Calculated properties

binary-encounter-Bethe (BEB) theory on G0W0 levels//ωB97X-D3(BJ) run on gaseous BaS, name: barium monosulfide (remark: not checked against measurements; too low, as an outer core shell is left out) finished: total electron-impact ionization cross section at 50 eV = 16.6 Å², total electron-impact ionization cross section at 70 eV = 14.9 Å², total electron-impact ionization cross section at 100 eV = 12.8 Å², total electron-impact ionization cross section at 200 eV = 8.51 Å², total electron-impact ionization cross section at 500 eV = 4.38 Å², total electron-impact ionization cross section at 1000 eV = 2.51 Å²
binary-encounter-Bethe (BEB) theory on G0W0 levels//ωB97X-D3(BJ) run on gaseous Mo(iPrCp)2, name: bis(isopropylcyclopentadienyl)molybdenum (remark: not checked against measurements) finished: total electron-impact ionization cross section at 50 eV = 48.4 Å², total electron-impact ionization cross section at 70 eV = 50.3 Å², total electron-impact ionization cross section at 100 eV = 48.3 Å², total electron-impact ionization cross section at 200 eV = 37.6 Å², total electron-impact ionization cross section at 500 eV = 21.8 Å², total electron-impact ionization cross section at 1000 eV = 13.1 Å²
binary-encounter-Bethe (BEB) theory on Hartree-Fock orbitals with an ωB97M-V threshold run on gaseous Co(EtCp), name: (ethylcyclopentadienyl)cobalt (remark: not checked against measurements) finished: total electron-impact ionization cross section at 50 eV = 18.8 Å², total electron-impact ionization cross section at 70 eV = 20.1 Å², total electron-impact ionization cross section at 100 eV = 19.8 Å², total electron-impact ionization cross section at 200 eV = 16.4 Å², total electron-impact ionization cross section at 500 eV = 10.0 Å², total electron-impact ionization cross section at 1000 eV = 6.23 Å²
binary-encounter-Bethe (BEB) theory on G0W0 levels//ωB97X-D3(BJ) run on gaseous RuCp, name: (cyclopentadienyl)ruthenium (remark: not checked against measurements) finished: total electron-impact ionization cross section at 50 eV = 21.1 Å², total electron-impact ionization cross section at 70 eV = 21.7 Å², total electron-impact ionization cross section at 100 eV = 20.8 Å², total electron-impact ionization cross section at 200 eV = 16.2 Å², total electron-impact ionization cross section at 500 eV = 9.47 Å², total electron-impact ionization cross section at 1000 eV = 5.72 Å²
binary-encounter-Bethe (BEB) theory on G0W0 levels//ωB97X-D3(BJ) run on gaseous LaS, name: lanthanum monosulfide (remark: not checked against measurements) finished: total electron-impact ionization cross section at 50 eV = 13.4 Å², total electron-impact ionization cross section at 70 eV = 12.7 Å², total electron-impact ionization cross section at 100 eV = 11.4 Å², total electron-impact ionization cross section at 200 eV = 8.09 Å², total electron-impact ionization cross section at 500 eV = 4.39 Å², total electron-impact ionization cross section at 1000 eV = 2.57 Å²
binary-encounter-Bethe (BEB) theory on G0W0 levels//ωB97X-D3(BJ) run on gaseous W(CO)5(NMe3), name: pentacarbonyl(trimethylamine)tungsten (remark: not checked against measurements) finished: total electron-impact ionization cross section at 50 eV = 30.5 Å², total electron-impact ionization cross section at 70 eV = 33.0 Å², total electron-impact ionization cross section at 100 eV = 32.7 Å², total electron-impact ionization cross section at 200 eV = 26.8 Å², total electron-impact ionization cross section at 500 eV = 16.2 Å², total electron-impact ionization cross section at 1000 eV = 9.94 Å²
binary-encounter-Bethe (BEB) theory on G0W0 levels//ωB97X-D3(BJ) run on gaseous Ni(acac), name: (acetylacetonato)nickel (remark: not checked against measurements) finished: total electron-impact ionization cross section at 50 eV = 18.5 Å², total electron-impact ionization cross section at 70 eV = 20.2 Å², total electron-impact ionization cross section at 100 eV = 20.4 Å², total electron-impact ionization cross section at 200 eV = 17.4 Å², total electron-impact ionization cross section at 500 eV = 11.0 Å², total electron-impact ionization cross section at 1000 eV = 6.95 Å²
binary-encounter-Bethe (BEB) theory on G0W0 levels//ωB97X-D3(BJ) run on gaseous Co(O2CH), name: (formato)cobalt (remark: not checked against measurements) finished: total electron-impact ionization cross section at 50 eV = 8.85 Å², total electron-impact ionization cross section at 70 eV = 9.79 Å², total electron-impact ionization cross section at 100 eV = 10.1 Å², total electron-impact ionization cross section at 200 eV = 9.03 Å², total electron-impact ionization cross section at 500 eV = 5.98 Å², total electron-impact ionization cross section at 1000 eV = 3.84 Å²
binary-encounter-Bethe (BEB) theory on G0W0 levels//ωB97X-D3(BJ) run on gaseous InH2(NMe3), name: dihydrido(trimethylamine)indium (remark: not checked against measurements) finished: total electron-impact ionization cross section at 50 eV = 16.4 Å², total electron-impact ionization cross section at 70 eV = 17.1 Å², total electron-impact ionization cross section at 100 eV = 16.6 Å², total electron-impact ionization cross section at 200 eV = 13.2 Å², total electron-impact ionization cross section at 500 eV = 7.86 Å², total electron-impact ionization cross section at 1000 eV = 4.81 Å²
binary-encounter-Bethe (BEB) theory on G0W0 levels//ωB97X-D3(BJ) run on gaseous TiS, name: titanium monosulfide (remark: not checked against measurements) finished: total electron-impact ionization cross section at 50 eV = 9.89 Å², total electron-impact ionization cross section at 70 eV = 9.78 Å², total electron-impact ionization cross section at 100 eV = 9.10 Å², total electron-impact ionization cross section at 200 eV = 6.86 Å², total electron-impact ionization cross section at 500 eV = 3.91 Å², total electron-impact ionization cross section at 1000 eV = 2.34 Å²